Calculated properties

We ran a mean-field microkinetic model on rev-vdW-DF2 (worse than guessing on published processes) on NiSi deposition on NiSi(111) (Ni/Si termination) by thermal ALD cycles of NiCl2(tmeda)–SiCl4–H2 (doses: 10 Pa for 2 s then 100 Pa for 10 s then 100 Pa for 10 s, with 5 s purges, tmeda: tetramethylethylenediamine) (remark: this model missed its lab check; growth from the precursor alone may be false; the model has no sink for the precursor's carbon, so any that stays limits growth; some by-products' volatility is assumed; no growth of NiSi; that may be false, as this functional puts deposition too far uphill; not yet steady) and found that its net per-cycle Ni growth at 100 °C is 0.012 atoms/nm², its net per-cycle Si growth at 100 °C is 0.00 atoms/nm², its net per-cycle Ni growth at 200 °C is 0.13 atoms/nm², its net per-cycle Si growth at 200 °C is 0.00 atoms/nm², its net per-cycle Ni growth at 300 °C is 0.095 atoms/nm² and its net per-cycle Si growth at 300 °C is 0.00 atoms/nm².